First-principles data

r2SCAN meta-GGA predicts that LaOs2Si2 (I4/mmm) has a Bader partial charge averaged over La sites of 1.61 e, a Bader partial charge averaged over Os sites of -1.43 e and a Bader partial charge averaged over Si sites of 0.63 e.

r2SCAN meta-GGA gives FeP3 (Im-3) a Fermi-level density of states of 0.17 per eV per atom.